Simulation summary

crystal & space group & method & ratio of bulk modulus to shear modulus & longitudinal elastic wave velocity (v_l) [km/s] & S-wave velocity V_S [km/s] & average sound velocity [km/s] & Θ_D [K] & theoretical minimum κ_L [W/mK] \\
\hline
SrCuS2O8 & P-1 & DFT (r2SCAN) & 1.82 & 5.13 & 2.89 & 3.21 & 420 & 1.2 \\